formula	space group	system	method	remark	surface energy [J/m2]	experiment
intermetallic MgHf2Zr(1 1 0) surface	P4mm, #99	t_film = 10.9 Å	HSE06	doubtful: it includes the strain energy of another functional's geometry	1.62	-
intermetallic Ir5Pd(10-10) surface	P-3m1, #164	t_film = 7.0 Å	PET-OMAD-S (machine-learned potential)	-	2.82	-
intermetallic CaSc4Zn5(1 0 1) surface	P4/mmm, #123	t_film = 9.9 Å	PBEsol	-	1.50	-
fcc Pd(3 1 1) surface	-	t_film = 3.5 Å	MEAM (force field)	-	1.56	Pd (fcc, Fm-3m): mean surface energy = 2.1 J/m²
MgHf2Ir3	P4/mmm	(110) surface, 6.7 Å film	r2SCAN	-	2.00	-
Nb3WMo2	Cm	(010) surface, 9.6 Å film	PET-OMat-S (machine-learned potential)	-	2.96	-
barium silver arsenide BaAg4As2	P42/mnm, #136	(0 0 1) surface plane, t_film = 6.4 Å	HSE06	doubtful: it includes the strain energy of another functional's geometry	0.67	-
Hg2SeTe	P-4m2	(100) surface, 15.7 Å film	PET-MAD-S 1.6+D3(BJ) (machine-learned potential)	-	0.30	-